{"compound": "(010)-oriented AlB2N3 surface", "space_group": "Cm, #8", "system": "6.6 Å thick", "method": "GGA-PBE", "γ_surf [J m-2]": 1.34}